DFT results

When tetragonal AlLi2BS4 (#82) is calculated with PBE, the CBM effective mass is 0.46 m_0.
We ran PW91 on monoclinic Pb3BaS2O10 (#8) and found that its CBM effective mass is 0.80 m_0.
We ran r²SCAN on cubic ordered Mg0.5Zn0.5In2O4 (#216) and found that its CBM effective mass is 0.24 m_0.
When rhombohedral BiSbSTe2 (#160) is calculated with LDA+SOC (remark: doubtful: the gap is so narrow that the bands may be inverted), the CBM effective mass is 0.07 m_0.